First-principles data

germanium (Ge), substitutional tungsten dopant, at the measured lattice, charge -1, spin 1/2, about D2d symmetry, nucleus: Ge with 4 Ge at 2.45 Å, 6.18 Å from the atom with the most spin, mean of 8 alike by PBEsol on HSE06 geometries (remark: the isotropic part lacks core polarization) => isotropic ⁷³Ge hyperfine constant 0.09 MHz, b(⁷³Ge) (hyperfine tensor with A∥ = a + 2b) 0.05 MHz